First-principles data

In_Ti in hafnium titanium sulfide HfTiS₄ in #156 (1 in 4) was studied in LDA (remark: doubtful), where its cell spin magnetic moment equals 0.000 μ_B and its largest single-site spin moment (m_max) equals 0.000 μ_B. Within LDA (VWN), the zirconium tin selenide ZrSnSe₄ in #10 is found to have an electronic density of states near the Fermi level (within about 0.2 eV) of 0.263 states/eV per atom. Heusler Ni₂MnSn (110) (6.3 Å film) was studied in GGA-PBEsol, where its magnetic moment equals 1.10 μB per atom. Ge_Si in Mn5Si3-type Y₅Si₃ (1 in 12) was studied in GGA-PBEsol, where its a equals 8.376 Å, its unit-cell parameter c equals 6.286 Å, its average bond length at the dopant site (11 nearest neighbors) equals 3.178 Å and its volume change per atom equals 0.169 %.